Computed values

- Ag₄Cr₅S₁₀ (C2/m, monoclinic): r2SCAN+rVV10 volume 19.0 Å³/atom